Relaxed structures from a DFT study of CH3CH2O adsorbed on Ir(111) precovered with 7.8 CO per nm²

They can include metastable forms and reference structures, such as a clean host or a free molecule. Learned potentials proposed many of the starting structures, and made any amorphous part.

A slab (C10H5Ir96O9), relaxed in rev-vdW-DF2 with the first 64 atoms held:
120
Lattice="10.9144 0 0 -5.4572 9.4522 0 0 0 30" pbc="T T F"
Ir 1.364 0.788 6
Ir 4.093 0.788 6
Ir 6.822 0.788 6
Ir 9.55 0.788 6
Ir 0 3.151 6
Ir 2.729 3.151 6
Ir 5.457 3.151 6
Ir 8.186 3.151 6
Ir -1.364 5.514 6
Ir 1.364 5.514 6
Ir 4.093 5.514 6
Ir 6.822 5.514 6
Ir -2.729 7.877 6
Ir 0 7.877 6
Ir 2.729 7.877 6
Ir 5.457 7.877 6
Ir 0 0 8.228
Ir 2.729 0 8.228
Ir 5.457 0 8.228
Ir 8.186 0 8.228
Ir -1.364 2.363 8.228
Ir 1.364 2.363 8.228
Ir 4.093 2.363 8.228
Ir 6.822 2.363 8.228
Ir -2.729 4.726 8.228
Ir 0 4.726 8.228
Ir 2.729 4.726 8.228
Ir 5.457 4.726 8.228
Ir -4.093 7.089 8.228
Ir -1.364 7.089 8.228
Ir 1.364 7.089 8.228
Ir 4.093 7.089 8.228
Ir 0 1.575 10.456
Ir 2.729 1.575 10.456
Ir 5.457 1.575 10.456
Ir 8.186 1.575 10.456
Ir -1.364 3.938 10.456
Ir 1.364 3.938 10.456
Ir 4.093 3.938 10.456
Ir 6.822 3.938 10.456
Ir -2.729 6.301 10.456
Ir 0 6.301 10.456
Ir 2.729 6.301 10.456
Ir 5.457 6.301 10.456
Ir -4.093 8.665 10.456
Ir -1.364 8.665 10.456
Ir 1.364 8.665 10.456
Ir 4.093 8.665 10.456
Ir 1.364 0.788 12.684
Ir 4.093 0.788 12.684
Ir 6.822 0.788 12.684
Ir 9.55 0.788 12.684
Ir 0 3.151 12.684
Ir 2.729 3.151 12.684
Ir 5.457 3.151 12.684
Ir 8.186 3.151 12.684
Ir -1.364 5.514 12.684
Ir 1.364 5.514 12.684
Ir 4.093 5.514 12.684
Ir 6.822 5.514 12.684
Ir -2.729 7.877 12.684
Ir 0 7.877 12.684
Ir 2.729 7.877 12.684
Ir 5.457 7.877 12.684
Ir 2.749 0.016 14.926
Ir 5.454 0 14.902
Ir -1.349 2.377 14.886
Ir 1.396 2.367 14.926
Ir 4.097 2.358 14.944
Ir 6.807 2.36 14.885
Ir 0.005 4.711 14.906
Ir 2.74 4.727 14.942
Ir 5.442 4.73 14.905
Ir 8.185 4.719 14.881
Ir -1.355 7.088 14.883
Ir 1.378 7.077 14.886
Ir 6.814 7.086 14.88
Ir 2.731 9.439 14.881
Ir 5.452 9.442 14.896
Ir 4.099 7.08 14.959
Ir -0.005 1.569 17.034
Ir 8.2 1.579 17.021
Ir 6.836 3.926 17.027
Ir -2.714 6.294 17.027
Ir -0.01 6.294 17.031
Ir -4.085 8.654 17.038
Ir 1.374 8.656 17.034
Ir 2.702 1.525 17.168
Ir 4.122 3.925 17.241
Ir 5.514 1.548 17.271
Ir -1.409 3.931 17.304
Ir 1.337 3.923 17.261
Ir 2.7 6.33 17.27
Ir 5.525 6.308 17.301
Ir -1.354 8.61 17.256
Ir 4.099 8.716 17.299
C 5.791 1.426 19.098
C -1.758 3.934 19.117
C 1.203 3.898 19.101
C 4.196 3.906 19.092
C 5.843 6.409 19.117
C 2.518 6.515 19.102
C -1.317 8.306 19.079
C 4.052 9.047 19.113
O 2.706 1.474 19.16
H -3.902 9.22 19.411
H 0.677 1.308 19.526
C 1.652 0.825 19.804
O 5.991 1.329 20.232
O -2.013 3.937 20.245
O 4.25 3.92 20.245
O 2.407 6.648 20.245
O -1.287 8.075 20.213
O 4.023 9.267 20.249
O 1.093 3.904 20.252
O 6.055 6.512 20.251
C 1.851 0.824 21.309
H 2.787 0.317 21.575
H 1.886 1.855 21.686
H 1.013 0.299 21.79

A slab (C10H5Ir96O9), relaxed in rev-vdW-DF2 with the first 64 atoms held:
120
Lattice="10.9144 0 0 -5.4572 9.4522 0 0 0 30" pbc="T T F"
Ir 1.364 0.788 6
Ir 4.093 0.788 6
Ir 6.822 0.788 6
Ir 9.55 0.788 6
Ir 0 3.151 6
Ir 2.729 3.151 6
Ir 5.457 3.151 6
Ir 8.186 3.151 6
Ir -1.364 5.514 6
Ir 1.364 5.514 6
Ir 4.093 5.514 6
Ir 6.822 5.514 6
Ir -2.729 7.877 6
Ir 0 7.877 6
Ir 2.729 7.877 6
Ir 5.457 7.877 6
Ir 0 0 8.228
Ir 2.729 0 8.228
Ir 5.457 0 8.228
Ir 8.186 0 8.228
Ir -1.364 2.363 8.228
Ir 1.364 2.363 8.228
Ir 4.093 2.363 8.228
Ir 6.822 2.363 8.228
Ir -2.729 4.726 8.228
Ir 0 4.726 8.228
Ir 2.729 4.726 8.228
Ir 5.457 4.726 8.228
Ir -4.093 7.089 8.228
Ir -1.364 7.089 8.228
Ir 1.364 7.089 8.228
Ir 4.093 7.089 8.228
Ir 0 1.575 10.456
Ir 2.729 1.575 10.456
Ir 5.457 1.575 10.456
Ir 8.186 1.575 10.456
Ir -1.364 3.938 10.456
Ir 1.364 3.938 10.456
Ir 4.093 3.938 10.456
Ir 6.822 3.938 10.456
Ir -2.729 6.301 10.456
Ir 0 6.301 10.456
Ir 2.729 6.301 10.456
Ir 5.457 6.301 10.456
Ir -4.093 8.665 10.456
Ir -1.364 8.665 10.456
Ir 1.364 8.665 10.456
Ir 4.093 8.665 10.456
Ir 1.364 0.788 12.684
Ir 4.093 0.788 12.684
Ir 6.822 0.788 12.684
Ir 9.55 0.788 12.684
Ir 0 3.151 12.684
Ir 2.729 3.151 12.684
Ir 5.457 3.151 12.684
Ir 8.186 3.151 12.684
Ir -1.364 5.514 12.684
Ir 1.364 5.514 12.684
Ir 4.093 5.514 12.684
Ir 6.822 5.514 12.684
Ir -2.729 7.877 12.684
Ir 0 7.877 12.684
Ir 2.729 7.877 12.684
Ir 5.457 7.877 12.684
Ir 1.368 2.344 14.892
Ir 4.112 2.345 14.923
Ir 6.834 2.369 14.871
Ir -2.728 4.731 14.882
Ir -0.003 4.702 14.878
Ir 2.743 4.725 14.899
Ir 5.434 4.728 14.91
Ir -1.373 7.1 14.888
Ir 1.382 7.081 14.876
Ir 6.811 7.094 14.908
Ir -2.729 9.438 14.913
Ir 0 9.443 14.885
Ir 5.462 9.44 14.946
Ir 2.756 9.45 14.889
Ir -1.359 2.353 14.97
Ir 4.105 7.072 14.961
Ir 2.753 1.565 17.046
Ir 1.363 3.933 17.029
Ir 6.835 3.949 17.032
Ir -2.704 6.295 17.03
Ir 0 6.284 17.018
Ir 1.379 8.617 17.001
Ir 5.504 1.575 17.078
Ir 8.144 1.604 17.091
Ir 0.031 1.609 17.298
Ir 4.085 3.876 17.29
Ir -1.371 3.971 17.313
Ir 2.675 6.28 17.31
Ir 5.488 6.263 17.271
Ir -1.298 8.648 17.297
Ir -4.04 8.657 17.271
Ir 4.067 8.678 17.253
O 6.773 1.275 18.775
C 0.244 1.824 19.118
C 3.82 3.609 19.094
C -1.46 4.332 19.118
C 5.652 6.024 19.096
C 2.302 6.233 19.118
C -3.882 8.636 19.11
C -0.944 8.627 19.108
C 3.978 8.702 19.097
H 6.746 3.189 19.612
C 6.649 2.131 19.937
O 3.618 3.426 20.221
O -1.531 4.58 20.247
O 5.745 5.847 20.236
O 2.048 6.204 20.247
O -0.678 8.625 20.234
O 0.386 1.99 20.255
H 5.63 1.983 20.324
O -3.779 8.629 20.262
O 3.955 8.684 20.253
H 8.697 1.882 20.615
C 7.671 1.772 20.988
H 7.527 0.741 21.337
H 7.551 2.452 21.845

A slab (C10H5Ir96O9), relaxed in rev-vdW-DF2 with the first 64 atoms held:
120
Lattice="10.9144 0 0 -5.4572 9.4522 0 0 0 30" pbc="T T F"
Ir 1.364 0.788 6
Ir 4.093 0.788 6
Ir 6.822 0.788 6
Ir 9.55 0.788 6
Ir 0 3.151 6
Ir 2.729 3.151 6
Ir 5.457 3.151 6
Ir 8.186 3.151 6
Ir -1.364 5.514 6
Ir 1.364 5.514 6
Ir 4.093 5.514 6
Ir 6.822 5.514 6
Ir -2.729 7.877 6
Ir 0 7.877 6
Ir 2.729 7.877 6
Ir 5.457 7.877 6
Ir 0 0 8.228
Ir 2.729 0 8.228
Ir 5.457 0 8.228
Ir 8.186 0 8.228
Ir -1.364 2.363 8.228
Ir 1.364 2.363 8.228
Ir 4.093 2.363 8.228
Ir 6.822 2.363 8.228
Ir -2.729 4.726 8.228
Ir 0 4.726 8.228
Ir 2.729 4.726 8.228
Ir 5.457 4.726 8.228
Ir -4.093 7.089 8.228
Ir -1.364 7.089 8.228
Ir 1.364 7.089 8.228
Ir 4.093 7.089 8.228
Ir 0 1.575 10.456
Ir 2.729 1.575 10.456
Ir 5.457 1.575 10.456
Ir 8.186 1.575 10.456
Ir -1.364 3.938 10.456
Ir 1.364 3.938 10.456
Ir 4.093 3.938 10.456
Ir 6.822 3.938 10.456
Ir -2.729 6.301 10.456
Ir 0 6.301 10.456
Ir 2.729 6.301 10.456
Ir 5.457 6.301 10.456
Ir -4.093 8.665 10.456
Ir -1.364 8.665 10.456
Ir 1.364 8.665 10.456
Ir 4.093 8.665 10.456
Ir 1.364 0.788 12.684
Ir 4.093 0.788 12.684
Ir 6.822 0.788 12.684
Ir 9.55 0.788 12.684
Ir 0 3.151 12.684
Ir 2.729 3.151 12.684
Ir 5.457 3.151 12.684
Ir 8.186 3.151 12.684
Ir -1.364 5.514 12.684
Ir 1.364 5.514 12.684
Ir 4.093 5.514 12.684
Ir 6.822 5.514 12.684
Ir -2.729 7.877 12.684
Ir 0 7.877 12.684
Ir 2.729 7.877 12.684
Ir 5.457 7.877 12.684
Ir -0.002 0.003 14.878
Ir 2.756 0.02 14.919
Ir 5.455 0.009 14.907
Ir 8.179 0.006 14.885
Ir -1.362 2.379 14.911
Ir 1.391 2.376 14.922
Ir 4.095 2.363 14.937
Ir 6.825 2.355 14.916
Ir 0.007 4.715 14.899
Ir 5.451 4.721 14.913
Ir 8.179 4.708 14.884
Ir -1.353 7.088 14.881
Ir 1.374 7.08 14.888
Ir 4.097 7.062 14.906
Ir 6.821 7.083 14.873
Ir 2.743 4.731 14.95
Ir 0.009 1.543 17.041
Ir 6.833 3.936 17.048
Ir -2.725 6.3 17.02
Ir -0.001 6.301 17.028
Ir -4.105 8.658 17.029
Ir 1.376 8.653 17.031
Ir 4.123 8.664 17.03
Ir 2.69 1.531 17.161
Ir 1.343 3.935 17.247
Ir 5.483 1.548 17.262
Ir 8.231 1.533 17.29
Ir 4.12 3.937 17.25
Ir -1.4 3.965 17.282
Ir 5.516 6.326 17.301
Ir 2.715 6.355 17.287
Ir -1.36 8.607 17.259
C 8.5 1.29 19.1
C 5.54 1.427 19.107
C 1.236 3.965 19.091
C 4.186 3.975 19.099
C -1.692 4.233 19.088
C 5.79 6.515 19.116
C 2.611 6.703 19.101
C -1.385 8.276 19.078
O 2.641 1.479 19.158
H 0.59 1.314 19.426
H -3.978 9.228 19.378
C 1.561 0.838 19.76
O 8.712 1.124 20.226
O 1.15 4.016 20.243
O -1.912 4.408 20.211
O 5.984 6.663 20.247
O 2.551 6.941 20.232
O -1.406 8.027 20.208
O 5.603 1.33 20.255
O 4.231 4.033 20.252
C 1.682 0.854 21.273
H 2.599 0.339 21.587
H 1.71 1.888 21.642
H 0.817 0.34 21.716

A slab (C10H5Ir96O9), relaxed in rev-vdW-DF2 with the first 64 atoms held:
120
Lattice="10.9144 0 0 -5.4572 9.4522 0 0 0 30" pbc="T T F"
Ir 1.364 0.788 6
Ir 4.093 0.788 6
Ir 6.822 0.788 6
Ir 9.55 0.788 6
Ir 0 3.151 6
Ir 2.729 3.151 6
Ir 5.457 3.151 6
Ir 8.186 3.151 6
Ir -1.364 5.514 6
Ir 1.364 5.514 6
Ir 4.093 5.514 6
Ir 6.822 5.514 6
Ir -2.729 7.877 6
Ir 0 7.877 6
Ir 2.729 7.877 6
Ir 5.457 7.877 6
Ir 0 0 8.228
Ir 2.729 0 8.228
Ir 5.457 0 8.228
Ir 8.186 0 8.228
Ir -1.364 2.363 8.228
Ir 1.364 2.363 8.228
Ir 4.093 2.363 8.228
Ir 6.822 2.363 8.228
Ir -2.729 4.726 8.228
Ir 0 4.726 8.228
Ir 2.729 4.726 8.228
Ir 5.457 4.726 8.228
Ir -4.093 7.089 8.228
Ir -1.364 7.089 8.228
Ir 1.364 7.089 8.228
Ir 4.093 7.089 8.228
Ir 0 1.575 10.456
Ir 2.729 1.575 10.456
Ir 5.457 1.575 10.456
Ir 8.186 1.575 10.456
Ir -1.364 3.938 10.456
Ir 1.364 3.938 10.456
Ir 4.093 3.938 10.456
Ir 6.822 3.938 10.456
Ir -2.729 6.301 10.456
Ir 0 6.301 10.456
Ir 2.729 6.301 10.456
Ir 5.457 6.301 10.456
Ir -4.093 8.665 10.456
Ir -1.364 8.665 10.456
Ir 1.364 8.665 10.456
Ir 4.093 8.665 10.456
Ir 1.364 0.788 12.684
Ir 4.093 0.788 12.684
Ir 6.822 0.788 12.684
Ir 9.55 0.788 12.684
Ir 0 3.151 12.684
Ir 2.729 3.151 12.684
Ir 5.457 3.151 12.684
Ir 8.186 3.151 12.684
Ir -1.364 5.514 12.684
Ir 1.364 5.514 12.684
Ir 4.093 5.514 12.684
Ir 6.822 5.514 12.684
Ir -2.729 7.877 12.684
Ir 0 7.877 12.684
Ir 2.729 7.877 12.684
Ir 5.457 7.877 12.684
Ir 8.199 0.02 14.887
Ir -1.355 2.352 14.901
Ir 1.375 2.35 14.944
Ir 4.083 2.357 14.909
Ir 6.812 2.358 14.876
Ir -2.715 4.728 14.882
Ir 0.009 4.709 14.882
Ir 2.731 4.694 14.898
Ir 5.456 4.724 14.879
Ir -4.066 7.098 14.914
Ir -1.379 7.096 14.911
Ir 1.358 7.087 14.874
Ir 4.109 7.096 14.883
Ir 0.008 9.436 14.93
Ir -2.729 9.442 14.951
Ir -5.453 9.45 14.955
Ir 5.475 1.579 17.04
Ir -1.355 3.945 17.024
Ir 6.825 3.955 17.019
Ir 0.028 6.294 17.031
Ir 2.749 6.266 17.008
Ir 5.457 6.293 17.035
Ir 1.428 8.649 17.093
Ir 4.052 8.637 17.106
Ir 2.763 1.574 17.243
Ir 8.144 1.641 17.224
Ir -0.033 1.573 17.272
Ir 1.347 3.98 17.3
Ir 4.155 3.957 17.3
Ir -2.704 6.242 17.289
Ir -4.115 8.62 17.287
Ir -1.287 8.641 17.293
O 2.656 8.588 18.857
C 7.793 1.783 19.044
C -0.176 1.583 19.112
C 2.878 1.619 19.089
C 4.448 4.162 19.109
C 1.222 4.264 19.115
C -2.627 5.861 19.096
C -4.121 8.463 19.121
C -0.97 8.554 19.107
H 2.732 6.511 19.161
C 2.558 7.469 19.741
H 1.522 7.422 20.113
O 2.945 1.657 20.242
O 7.546 1.903 20.166
O 4.648 4.318 20.239
O -2.566 5.594 20.221
O -0.744 8.488 20.241
O -0.275 1.58 20.264
O 1.154 4.471 20.254
O -4.091 8.363 20.274
H 4.591 7.482 20.484
C 3.565 7.57 20.86
H 3.458 8.534 21.38
H 3.393 6.758 21.581

A slab (C10H5Ir96O9), relaxed in rev-vdW-DF2 with the first 64 atoms held:
120
Lattice="10.9144 0 0 -5.4572 9.4522 0 0 0 30" pbc="T T F"
Ir 1.364 0.788 6
Ir 4.093 0.788 6
Ir 6.822 0.788 6
Ir 9.55 0.788 6
Ir 0 3.151 6
Ir 2.729 3.151 6
Ir 5.457 3.151 6
Ir 8.186 3.151 6
Ir -1.364 5.514 6
Ir 1.364 5.514 6
Ir 4.093 5.514 6
Ir 6.822 5.514 6
Ir -2.729 7.877 6
Ir 0 7.877 6
Ir 2.729 7.877 6
Ir 5.457 7.877 6
Ir 0 0 8.228
Ir 2.729 0 8.228
Ir 5.457 0 8.228
Ir 8.186 0 8.228
Ir -1.364 2.363 8.228
Ir 1.364 2.363 8.228
Ir 4.093 2.363 8.228
Ir 6.822 2.363 8.228
Ir -2.729 4.726 8.228
Ir 0 4.726 8.228
Ir 2.729 4.726 8.228
Ir 5.457 4.726 8.228
Ir -4.093 7.089 8.228
Ir -1.364 7.089 8.228
Ir 1.364 7.089 8.228
Ir 4.093 7.089 8.228
Ir 0 1.575 10.456
Ir 2.729 1.575 10.456
Ir 5.457 1.575 10.456
Ir 8.186 1.575 10.456
Ir -1.364 3.938 10.456
Ir 1.364 3.938 10.456
Ir 4.093 3.938 10.456
Ir 6.822 3.938 10.456
Ir -2.729 6.301 10.456
Ir 0 6.301 10.456
Ir 2.729 6.301 10.456
Ir 5.457 6.301 10.456
Ir -4.093 8.665 10.456
Ir -1.364 8.665 10.456
Ir 1.364 8.665 10.456
Ir 4.093 8.665 10.456
Ir 1.364 0.788 12.684
Ir 4.093 0.788 12.684
Ir 6.822 0.788 12.684
Ir 9.55 0.788 12.684
Ir 0 3.151 12.684
Ir 2.729 3.151 12.684
Ir 5.457 3.151 12.684
Ir 8.186 3.151 12.684
Ir -1.364 5.514 12.684
Ir 1.364 5.514 12.684
Ir 4.093 5.514 12.684
Ir 6.822 5.514 12.684
Ir -2.729 7.877 12.684
Ir 0 7.877 12.684
Ir 2.729 7.877 12.684
Ir 5.457 7.877 12.684
Ir 2.742 0.018 14.917
Ir -1.357 2.364 14.881
Ir 1.393 2.373 14.906
Ir 4.11 2.354 14.934
Ir 6.808 2.361 14.885
Ir -2.716 4.721 14.889
Ir 0.001 4.726 14.91
Ir 2.74 4.742 14.913
Ir 5.447 4.73 14.905
Ir -4.087 7.082 14.879
Ir -1.355 7.09 14.898
Ir 1.36 7.084 14.91
Ir 4.102 7.078 14.95
Ir -0.004 9.439 14.913
Ir 2.726 9.429 14.887
Ir 5.448 9.435 14.891
Ir 0.007 1.58 17.045
Ir 8.193 1.575 17.019
Ir 1.36 3.927 17.043
Ir 6.841 3.928 17.033
Ir -2.723 6.287 17.03
Ir -4.095 8.66 17.027
Ir 1.373 8.661 17.047
Ir 2.679 1.56 17.139
Ir 4.102 3.924 17.23
Ir 5.516 1.554 17.276
Ir -1.386 3.895 17.3
Ir -0.015 6.281 17.275
Ir 2.723 6.308 17.266
Ir 5.529 6.303 17.295
Ir -1.394 8.656 17.271
Ir 4.098 8.714 17.285
C 5.842 1.44 19.094
H 0.461 1.626 19.126
O 2.536 1.722 19.126
C -1.606 3.612 19.109
C 4.157 3.857 19.083
C -0.104 6.157 19.113
C 2.736 6.394 19.109
C 5.886 6.391 19.106
C -1.614 8.63 19.106
C 4.037 9.04 19.101
H 1.302 0.195 19.788
C 1.377 1.305 19.761
O 6.074 1.347 20.224
O -1.761 3.399 20.237
O 4.238 3.847 20.234
O 6.125 6.478 20.235
O 4.003 9.271 20.235
O -0.171 6.054 20.263
O 2.766 6.464 20.263
O -1.771 8.604 20.251
C 1.264 1.92 21.142
H 1.257 3.018 21.08
H 0.339 1.584 21.631
H 2.124 1.61 21.753

A slab (C8Ir96O8), relaxed in rev-vdW-DF2 with the first 64 atoms held:
112
Lattice="10.9144 0 0 -5.4572 9.4522 0 0 0 30" pbc="T T F"
Ir 1.364 0.788 6
Ir 4.093 0.788 6
Ir 6.822 0.788 6
Ir 9.55 0.788 6
Ir 0 3.151 6
Ir 2.729 3.151 6
Ir 5.457 3.151 6
Ir 8.186 3.151 6
Ir -1.364 5.514 6
Ir 1.364 5.514 6
Ir 4.093 5.514 6
Ir 6.822 5.514 6
Ir -2.729 7.877 6
Ir 0 7.877 6
Ir 2.729 7.877 6
Ir 5.457 7.877 6
Ir 0 0 8.228
Ir 2.729 0 8.228
Ir 5.457 0 8.228
Ir 8.186 0 8.228
Ir -1.364 2.363 8.228
Ir 1.364 2.363 8.228
Ir 4.093 2.363 8.228
Ir 6.822 2.363 8.228
Ir -2.729 4.726 8.228
Ir 0 4.726 8.228
Ir 2.729 4.726 8.228
Ir 5.457 4.726 8.228
Ir -4.093 7.089 8.228
Ir -1.364 7.089 8.228
Ir 1.364 7.089 8.228
Ir 4.093 7.089 8.228
Ir 0 1.575 10.456
Ir 2.729 1.575 10.456
Ir 5.457 1.575 10.456
Ir 8.186 1.575 10.456
Ir -1.364 3.938 10.456
Ir 1.364 3.938 10.456
Ir 4.093 3.938 10.456
Ir 6.822 3.938 10.456
Ir -2.729 6.301 10.456
Ir 0 6.301 10.456
Ir 2.729 6.301 10.456
Ir 5.457 6.301 10.456
Ir -4.093 8.665 10.456
Ir -1.364 8.665 10.456
Ir 1.364 8.665 10.456
Ir 4.093 8.665 10.456
Ir 1.364 0.788 12.684
Ir 4.093 0.788 12.684
Ir 6.822 0.788 12.684
Ir 9.55 0.788 12.684
Ir 0 3.151 12.684
Ir 2.729 3.151 12.684
Ir 5.457 3.151 12.684
Ir 8.186 3.151 12.684
Ir -1.364 5.514 12.684
Ir 1.364 5.514 12.684
Ir 4.093 5.514 12.684
Ir 6.822 5.514 12.684
Ir -2.729 7.877 12.684
Ir 0 7.877 12.684
Ir 2.729 7.877 12.684
Ir 5.457 7.877 12.684
Ir 2.746 0.003 14.901
Ir -1.355 2.378 14.887
Ir 1.382 2.374 14.896
Ir 4.109 2.365 14.922
Ir 6.811 2.359 14.889
Ir 0.009 4.712 14.918
Ir 2.738 4.729 14.944
Ir 5.443 4.731 14.908
Ir 8.186 4.722 14.885
Ir -1.354 7.09 14.893
Ir 1.376 7.076 14.892
Ir 6.812 7.08 14.884
Ir -0.002 9.448 14.908
Ir 2.733 9.44 14.888
Ir 5.451 9.442 14.891
Ir 4.097 7.081 14.962
Ir 0.019 1.561 17.032
Ir 8.207 1.577 17.027
Ir 6.842 3.926 17.031
Ir -2.71 6.3 17.034
Ir -0.01 6.306 17.046
Ir -4.075 8.676 17.039
Ir 1.372 8.651 17.043
Ir 2.724 1.544 17.06
Ir 5.509 1.547 17.282
Ir -1.397 3.931 17.299
Ir 1.35 3.896 17.276
Ir 4.123 3.912 17.255
Ir 2.696 6.325 17.272
Ir 5.524 6.309 17.281
Ir -1.379 8.636 17.286
Ir 4.107 8.716 17.298
C 5.852 1.411 19.095
C 1.256 3.662 19.107
C 4.21 3.865 19.1
C -1.719 3.96 19.119
C 5.844 6.394 19.103
C 2.504 6.462 19.108
C -1.495 8.449 19.121
C 4.141 9.052 19.117
O 6.089 1.305 20.222
O 1.187 3.501 20.25
O 6.053 6.471 20.237
O 4.268 3.839 20.254
O -1.949 3.983 20.252
O 2.386 6.554 20.254
O -1.576 8.317 20.266
O 4.165 9.274 20.251
